monoclinic HfO2 [P21/c], interstitial Mo / G0W0@r2SCAN + r2SCAN relaxation energies (remark: a lower state may be missing; less sure for a partly filled d or f shell; an unsure finite-size correction; the carriers may be the host's own; a charge may not be stable; the host's gap may be too narrow; not converged with the cell's size; not checked against measurements) / (+5/+6) transition level above the valence band 0.41 eV
carbon (C) [No. 227], W_C / DD-RSH-CAM (remark: not converged with the cell's size; spin-orbit coupling matters here, and is left out; less sure for a partly filled d or f shell) / (−1/0) acceptor level above the valence band 4.39 eV / (−1/0) acceptor level below the conduction band 1.17 eV
diamond-cubic germanium [No. 227], Fe_Ge, spin-polarized, total moment 2 μB at charge state 0 and 3 μB at charge state -1, not the lowest-energy structure but a metastable one at charge state -1 / DD-r2SCAN (remark: the spin is unsure; may be a broken-symmetry spin state; depends on the cell's size) / (−1/0) acceptor level above the valence band 0.18 eV / (−1/0) acceptor level below the conduction band 0.52 eV; vs lab value: Ge (Fd-3m): defect level above the valence band 0.34 eV (for Fe, acceptor, lower of two levels), defect level below the conduction band 0.3 eV (for Fe, acceptor)
wurtzite gallium(III) nitride, As_N–v_Ga, spin magnetic moments of 1 and 0 μB in charge states 0 and -1, respectively / DD-r2SCAN (remark: the same atoms are lower as another defect; it has rearranged away from the named sites; one charge is never the lowest (negative U)) / (−1/0) acceptor level above the valence band 3.02 eV / (−1/0) acceptor level below the conduction band 0.67 eV
rhombohedral bismuth(III) telluride, C_Te, occupying the 6c position, with site-to-neighbor distances to 3 Bi and 2 Te averaging 3.36 Å / HSE (remark: spin-orbit coupling matters here, and is left out; may be too deep; this method missed its lab check) / (−2/−1) double acceptor level above the valence band 0.34 eV / (−2/−1) double acceptor level below the conduction band 0.50 eV
β-trisilicon tetranitride, Cᵢ, spin-polarized, total moment 1 μB at charge state -1 and 0 μB at charge state -2, not the lowest-energy structure but a metastable one at charge state -1 / r²SCAN (remark: this method missed its lab check) / (−2/−1) double acceptor level above the valence band 2.44 eV / (−2/−1) double acceptor level below the conduction band 2.54 eV
beta-gallia [No. 12], Asᵢ / r2SCAN with HSE06 band edges (remark: a lower state may be missing; an unsure finite-size correction; the host's gap may be too narrow) / (+3/+5) transition level above the valence band 1.86 eV / (+3/+5) transition level below the conduction band 2.33 eV / (+1/+3) transition level above the valence band 2.85 eV / (+1/+3) transition level below the conduction band 1.35 eV
indium gallium zinc oxide (InGaZnO₄) [No. 10], Fᵢ, ordered-cation model, ground-state structure for each q / HSE (remark: not checked against measurements) / (−1/0) acceptor level above the valence band 0.95 eV / pressure coefficient of the (0/-1) transition level relative to the valence band maximum -26 meV/GPa / d(E_C − E_T)/dp, 0/-1 level 49 meV/GPa
free-standing GaSe monolayer with an Ni adatom / rev-vdW-DF2 (remark: the same atoms are lower as another defect; such values missed their lab check) / (0/+1) donor level above the valence band 0.19 eV / (0/+1) donor level below the conduction band 1.67 eV / defect level ε(+1/0) with respect to the vacuum level -5.83 eV / (−1/0) acceptor level above the valence band 1.88 eV / (−1/0) acceptor level below the conduction band -0.02 eV / defect level ε(0/-1) with respect to the vacuum level -4.14 eV
ferroelectric orthorhombic zirconium oxide, La_Zr / HSE (remark: less sure for a partly filled d or f shell; the host's gap may be too narrow; not checked against measurements) / (−1/+1) transition level above the valence band 0.98 eV / (−1/+1) transition level below the conduction band 4.55 eV
a vacancy of S beside a vacancy of S in the same plane in free-standing monolayer 2H-MoS2 / HSE (remark: such values missed their lab check) / (0/+1) donor level above the valence band -0.10 eV / (0/+1) donor level below the conduction band 2.32 eV / defect level ε(+1/0) with respect to the vacuum level -6.48 eV / (−1/0) acceptor level above the valence band 1.64 eV / (−1/0) acceptor level below the conduction band 0.58 eV / defect level ε(0/-1) with respect to the vacuum level -4.73 eV
substitutional defect Ti_Hf in an unsupported 1T-HfSe₂ sheet one monolayer thick / r2SCAN+rVV10 (remark: such values missed their lab check) / (−1/0) acceptor level above the valence band 0.88 eV / (−1/0) acceptor level below the conduction band 0.07 eV / defect level ε(0/-1) with respect to the vacuum level -5.02 eV
zinc-blende GeSi [F-43m], Rh on Si's site / r2SCAN with HSE06 band edges (remark: less sure for a partly filled d or f shell) / (0/+1) donor level above the valence band 0.43 eV / (0/+1) donor level below the conduction band 0.66 eV / (−1/0) acceptor level above the valence band 0.88 eV / (−1/0) acceptor level below the conduction band 0.21 eV
arsenic(III) selenide (As₂Se₃) [No. 12], Cu_As, at the 4i position with 6 Se nearest neighbours at 2.68 Å on average / r2SCAN+rVV10 with HSE06 band edges (remark: less sure for a partly filled d or f shell; a charge may not be stable; a lower state may be missing; this method missed its lab check) / (−4/−2) transition level above the valence band 0.94 eV / (−4/−2) transition level below the conduction band 0.12 eV
bixbyite indium sesquioxide [No. 206], Ir_In, lowest formation energy configuration for each q / r²SCAN (remark: not checked against measurements) / (0/+1) donor level above the valence band 1.55 eV / pressure coefficient of the (+1/0) transition level relative to the valence band maximum -1 meV/GPa / d(E_C − E_T)/dp, +1/0 level 35 meV/GPa
4H-carborundum, Ag_Si, site 2b, first coordination shell 4 × C, average site–C distance 1.89 Å / DD-RSH-CAM (remark: less sure for a partly filled d or f shell) / (0/+1) donor level above the valence band 0.47 eV / (0/+1) donor level below the conduction band 2.86 eV / (−1/0) acceptor level above the valence band 1.65 eV / (−1/0) acceptor level below the conduction band 1.69 eV / (−2/−1) double acceptor level above the valence band 2.24 eV / (−2/−1) double acceptor level below the conduction band 1.09 eV
wurtzite aluminium nitride, Taᵢ / HSE (remark: a lower state may be missing; the guest may have taken a host atom's site; spin-orbit coupling matters here, and is left out; less sure for a partly filled d or f shell; the host's gap may be too narrow; this method missed its lab check) / (+3/+4) transition level above the valence band 1.72 eV / (+3/+4) transition level below the conduction band 3.88 eV
Hf_W defect in a free-standing 2H-WS₂ monolayer / HSE (remark: such values missed their lab check) / (−1/0) acceptor level above the valence band 0.85 eV / (−1/0) acceptor level below the conduction band 1.51 eV / defect level ε(0/-1) with respect to the vacuum level -5.26 eV / (−2/−1) double acceptor level above the valence band 1.87 eV / (−2/−1) double acceptor level below the conduction band 0.49 eV / defect level ε(-1/-2) with respect to the vacuum level -4.24 eV
alpha-aluminium oxide, Ge_Al / G0W0@r2SCAN + r2SCAN relaxation energies (remark: a charge may not be stable; the host's gap may be too narrow; not converged with the cell's size; not checked against measurements) / (−2/−1) double acceptor level above the valence band 8.98 eV
wurtzite CdS [P63mc], Al on Cd's site / DD-RSH-CAM + a hydrogenic model with r2SCAN's band mass (remark: this method missed its lab check) / (0/+1) donor level above the valence band 2.78 eV / (0/+1) donor level below the conduction band 0.03 eV; vs lab value: CdS (P63mc): defect level below the conduction band 0.03 eV (for Al, donor, on Cd site)
1T-hafnium disulphide [No. 164], C_S / r2SCAN+rVV10 with HSE06 band edges / (+1/+2) double donor level above the valence band 0.57 eV / (+1/+2) double donor level below the conduction band 1.28 eV / (−2/+1) transition level above the valence band 0.73 eV / (−2/+1) transition level below the conduction band 1.13 eV
hafnium zirconate (HfZrO₄) [No. 7], N_O–v_O, atomically ordered alloy, global-minimum geometry for each charge state q / r²SCAN (remark: its two charges lie on unlike sites or axes; not checked against measurements) / (0/+1) donor level above the valence band 3.21 eV / pressure coefficient of the (+1/0) transition level relative to the valence band maximum -8 meV/GPa / d(E_C − E_T)/dp, +1/0 level 21 meV/GPa
diamond cubic Si [Fd-3m], interstitial Nb, net spin 3 μB at charge +2 and 2 μB at charge +1 / DD-r2SCAN / (+1/+2) double donor level above the valence band 0.21 eV / (+1/+2) double donor level below the conduction band 0.94 eV; vs lab value: Si (Fd-3m): defect level above the valence band 0.18 eV (single crystal, for Nb, double donor, interstitial, DLTS)
zinc-blende ZnSe, Asᵢ / DD-RSH-CAM (remark: a lower state may be missing; a charge may not be stable; this method missed its lab check) / (0/+1) donor level above the valence band 1.89 eV / (0/+1) donor level below the conduction band 1.19 eV / (−1/0) acceptor level above the valence band 1.96 eV / (−1/0) acceptor level below the conduction band 1.12 eV
alpha-GeSe [Pnma], interstitial F / r2SCAN+rVV10 with HSE06 band edges (remark: a lower state may be missing; a charge may not be stable) / (−1/+1) transition level above the valence band 0.86 eV / (−1/+1) transition level below the conduction band 0.50 eV
hexagonal boron nitride, Auᵢ / r2SCAN+rVV10 with HSE06 band edges (remark: a lower state may be missing; spin-orbit coupling matters here, and is left out; less sure for a partly filled d or f shell; the host's gap may be too narrow) / (0/+1) donor level above the valence band 3.17 eV / (0/+1) donor level below the conduction band 2.35 eV / (−1/0) acceptor level above the valence band 3.48 eV / (−1/0) acceptor level below the conduction band 2.03 eV
Pb dissolved interstitially in a-SiCN:H with 39% H, ensemble mean over amorphous models, lowest-energy site in each / r²SCAN (remark: not checked against measurements; the glass is a bond-switching model) / (0/+2) transition level above the valence band 0.94 eV
Ti on Mo's site beside an adatom of H in free-standing monolayer 2H-MoSe2 / rev-vdW-DF2 (remark: depends on the cell's size; the same atoms are lower as another defect; such values missed their lab check) / (0/+1) donor level above the valence band -0.20 eV / (0/+1) donor level below the conduction band 1.69 eV / defect level ε(+1/0) with respect to the vacuum level -5.73 eV
an adatom of H on free-standing monolayer InSe / r2SCAN+rVV10 (remark: the same atoms are lower as another defect; such values missed their lab check) / (0/+1) donor level above the valence band 1.52 eV / (0/+1) donor level below the conduction band 0.55 eV / defect level ε(+1/0) with respect to the vacuum level -4.75 eV / (−1/0) acceptor level above the valence band 1.70 eV / (−1/0) acceptor level below the conduction band 0.38 eV / defect level ε(0/-1) with respect to the vacuum level -4.57 eV
cubic Sc2O3 [Ia-3], B on O's site / G0W0@r2SCAN + r2SCAN relaxation energies (remark: the host's gap may be too narrow; not converged with the cell's size; not checked against measurements) / (−1/0) acceptor level above the valence band 4.46 eV / (−3/−1) transition level above the valence band 5.61 eV
hexagonal La2O3 [P-3m1], Hf on La's site, in its lowest form at each charge / HSE (remark: not checked against measurements) / (−1/+1) transition level above the valence band 4.90 eV / pressure coefficient of the (+1/-1) transition level relative to the valence band maximum 0 meV/GPa / d(E_C − E_T)/dp, +1/-1 level 5 meV/GPa
sinoite (disilicon dinitride oxide), Alᵢ / G0W0@r2SCAN + r2SCAN relaxation energies (remark: a lower state may be missing; an unsure finite-size correction; the host's gap may be too narrow; not converged with the cell's size; not checked against measurements) / (+2/+3) triple donor level above the valence band 2.69 eV / (+1/+2) double donor level above the valence band 3.00 eV